Computed values

DFT-LDA run on HfO8Ta2Zn in P2, monoclinic finished: electron effective mass = 1.41 m_e
DFT (PBEsol) run on InO6ScY2 in R3, rhombohedral, biaxial ε∥ = -1%, (10-10) plane finished: electron effective mass = 0.47 m_e